DFT results

- Ti(cyclo[CCHCHCHCHCH])(C6H6) adsorbed on N/Ti-terminated TiN(100): rev-vdW-DF2 d(Ti_ads–N_surf), shortest 2.01 Å, shortest Ti-Ti bond length at the adsorbate/surface interface 2.87 Å, d(C_ads–Ti_surf), shortest 2.41 Å, longest Ti-C bond length in the adsorbate 2.37 Å, maximum C–C bond distance in the adsorbate 1.46 Å
- gas-phase dissociative ionization e⁻ + Si(OMe)3(StBu) → Si(OMe)3⁺ + StBu + 2 e⁻: PBE0-D3(BJ)//ωB97X-D3(BJ) (remark: not checked against measurements) Eth (thermochemical, 0 K) 10.11 eV